DFT results

## In3GaP3Sb (Amm2), (010) slab, 16.7 Å thin film
HISS results
theoretical band gap: 1.05 eV

## SrSiO3 (Pna21), (010) surface, 22.5 Å film
r²SCAN+D3(BJ)-ATM results
surface energy: 0.70 J/m2

## LiTaCoGa (F-43m), (110) slab, 8.3 Å thin film
MACE-MPA-0 (machine-learned potential) results
surface energy: 1.85 J/m2

## ZrNbMn4 (P-3m1), (10-10) slab, 12.5 Å thin film
HSE results
density of states within about 0.2 eV of the Fermi level: 0.563 states/eV per atom
spin polarisation near the Fermi level: -5.54 %
largest spin moment on one atom: 4.289 μB